Task: estimate the transition-state theory on optB88-vdW//r2SCAN+rVV10 result for the reaction O-H* + Hf(OtBu)4 → O-Hf(OtBu)3* + tBuOH (Hf(OtBu)4 = tetrakis(tert-butoxo)hafnium) on β-Si3N4(0001) with 6.0 OH and 6.0 NH per nm² (1.50 nm² cell, gas at 10 Pa) (remark: r2SCAN+rVV10 missed its lab check on sticking probabilities; the slab has a lower form).
Answer: Arrhenius activation energy of the reaction from the adsorbed state (250 °C) 0.36 eV, log10 of the rate constant of the reaction from the adsorbed state in s⁻¹ (250 °C) 7.3, log10 of the reverse rate constant in s⁻¹ (250 °C) 3.7 and log10 of the reaction probability per collision (250 °C) -2.0

Q: What does transition-state theory on optB88-vdW//r2SCAN+rVV10 give for the reaction O-H* + MoF6 → O-MoF5* + HF (with that O pulled off the surface) on amorphous HfO<sub>2</sub> with 6.7×10¹⁴ OH/cm² (A = 1.19 nm², P = 10 Pa) (remark: r2SCAN+rVV10 missed its lab check on sticking probabilities; a higher saddle may lie on the way; a lower path may exist; includes a rearrangement of the surface; one patch of a glass that a learned potential made; other bonds change too; with estimated vibrations)?
A: The Arrhenius activation energy of the reaction from the adsorbed state (250 °C) is 0.87 eV and the log10 of the rate constant of the reaction from the adsorbed state in s⁻¹ (250 °C) is 3.9.

Task: estimate the transition-state theory on rev-vdW-DF2//r2SCAN+rVV10 result for the reaction Hf(NEtMe)4 → C12H31HfN4* + H* (by C-H scission; Hf(NEtMe)4 = tetrakis(ethylmethylamido)hafnium) at a full inhibitor layer of acetic acid (bound by AcOH → C2H3O2* + ½ H2; 7.4 per nm²), less one molecule per cell, on pristine W(110) (A = 1.48 nm², P = 10 Pa) (remark: not checked against measurements; an unconfirmed saddle; with estimated vibrations).
Answer: Arrhenius activation energy of the reaction from the adsorbed state (250 °C) 1.86 eV, log10 of the rate constant of the reaction from the adsorbed state in s⁻¹ (250 °C) -8.5, log10 of the reverse rate constant in s⁻¹ (250 °C) 9.2 and log10 of the reaction probability per collision (250 °C) -25.4

Q: What does transition-state theory on optB88-vdW//r2SCAN+rVV10 give for the reaction SiMe3Cl → SiMe3* + Cl* (SiMe3Cl = chlorotrimethylsilane) on pristine Cu(111) (A = 0.88 nm², P = 10 Pa) (remark: r2SCAN+rVV10 missed its lab check on sticking probabilities)?
A: The Arrhenius activation energy of the reaction from the adsorbed state (250 °C) is 1.06 eV, the log10 of the rate constant of the reaction from the adsorbed state in s⁻¹ (250 °C) is 1.9, the log10 of the reverse rate constant in s⁻¹ (250 °C) is 1.7 and the log10 of the forward rate per site in s⁻¹, ignoring the reverse reaction (250 °C) is -5.0.

Q: What does transition-state theory on r2SCAN+rVV10 give for the reaction O-H* + MoO2Cl2 → O-MoO2Cl* + HCl at a full inhibitor layer of (3-aminopropyl)triethoxysilane (bound by APTES + H* → SiC7H18NO2* + C2H6O; 1.4 per nm²) on amorphous SiO<sub>2</sub> with 4.1×10¹⁴ OH/cm² (A = 1.45 nm², P = 10 Pa) (remark: not checked against measurements; an unconfirmed saddle; one patch of a glass that a learned potential made; the slab has a lower form; with estimated vibrations)?
A: The Arrhenius activation energy of the reaction from the adsorbed state (400 °C) is 1.04 eV, the log10 of the prefactor of the reaction from the adsorbed state in s⁻¹ (400 °C) is 13.2, the log10 of the rate constant of the reaction from the adsorbed state in s⁻¹ (400 °C) is 5.5, the log10 of the reverse rate constant in s⁻¹ (400 °C) is 12.3 and the log10 of the reaction probability per collision (400 °C) is -6.1.

Q: What does transition-state theory on r2SCAN+rVV10 give for the reaction RuO4 → RuO3* + O* at a full inhibitor layer of CF3COOH (bound by CF3COOH → C2O2F3* + ½ H2; 6.3 per nm²), less one molecule per cell, on pristine Ru(0001) (A = 1.57 nm², P = 10 Pa) (remark: not checked against measurements; from a constrained structure, not a true saddle; the inhibitors move aside, over an unknown barrier; the rate leaves out the wait in a deeper state, so may be far too fast; the top may be a constrained point on the way into the layer; with estimated vibrations)?
A: The Arrhenius activation energy of the reaction from the adsorbed state (250 °C) is 0.71 eV, the log10 of the prefactor of the reaction from the adsorbed state in s⁻¹ (250 °C) is 12.1, the log10 of the rate constant of the reaction from the adsorbed state in s⁻¹ (250 °C) is 5.2, the log10 of the reverse rate constant in s⁻¹ (250 °C) is -38.0 and the log10 of the reaction probability per collision (250 °C) is -8.2.

Task: estimate the transition-state theory on r2SCAN+rVV10 result for the reaction O-H* + MoO2Cl2 → O-MoO2Cl* + HCl at a full inhibitor layer of aniline (bound by aniline + OH* → C6H6N* + H2O; 4.5 per nm²), less one molecule per cell, on amorphous Al<sub>2</sub>O<sub>3</sub> with 7.2×10¹⁴ OH/cm² (A = 1.11 nm², P = 10 Pa) (remark: not checked against measurements; from a constrained structure, not a true saddle; one patch of a glass that a learned potential made; the slab has a lower form; with estimated vibrations).
Answer: Arrhenius activation energy of the reaction from the adsorbed state (400 °C) 0.63 eV, log10 of the prefactor of the reaction from the adsorbed state in s⁻¹ (400 °C) 13.2, log10 of the rate constant of the reaction from the adsorbed state in s⁻¹ (400 °C) 8.5 and log10 of the reaction probability per collision (400 °C) -5.1

Q: What does transition-state theory on r2SCAN+rVV10 give for the reaction Cl* + PH3 → PH2* + HCl on Cl-passivated Si(100)-2×1 with each dimer atom bonded to one Cl (A = 1.18 nm², P = 10 Pa) (remark: this method missed its lab check on sticking probabilities)?
A: The Arrhenius activation energy of the reaction from the adsorbed state (250 °C) is 0.86 eV, the log10 of the prefactor of the reaction from the adsorbed state in s⁻¹ (250 °C) is 10.0, the log10 of the rate constant of the reaction from the adsorbed state in s⁻¹ (250 °C) is 1.7, the log10 of the reverse rate constant in s⁻¹ (250 °C) is 12.0 and the log10 of the reaction probability per collision (250 °C) is -11.3.